First-principles data

## WS2, sheet, two layers, parallel, S over S
rev-vdW-DF2 results
EA: 4.1 eV

## MoTe2 (molybdenum ditelluride), sheet, bilayer, one layer rotated by 180°, Te directly above Mo
GGA-PBE results
EA: 3.9 eV

## InS (indium monosulfide), sheet, 180°-twisted bilayer with S in the hollow position
r2SCAN+D3(BJ) results
EA: 4.6 eV

## BiSbSeTe2, sheet
PBE+D3 results
remark: doubtful
EA: 4.3 eV

## SbGaSe2S, sheet, bilayer, one layer rotated by 180°, Se directly above Sb
PBE+D3 results
remark: doubtful
EA: 4.9 eV